First-principles data

## ZnHgCd₂S₄ [Pm], biaxially strained by -3% in the (001) plane
r²SCAN results
lattice constant a: 6.477 Å
lattice constant b: 3.941 Å
lattice constant c: 7.322 Å
density: 5.500 g/cm³
mean distance to the nearest neighbour: 2.424 Å
shortest distance from Hg to its first shell of neighbours: 2.510 Å

## BeLiNaGeSe₄ [I-4], +1% uniaxial strain parallel to [001]
HSE results
lattice constant a: 6.192 Å
lattice constant c: 9.672 Å
density: 3.828 g/cm³
mean distance to the nearest neighbour: 2.385 Å
shortest distance from Se to its first shell of neighbours: 2.249 Å
longest distance from Se to its first shell of neighbours: 2.825 Å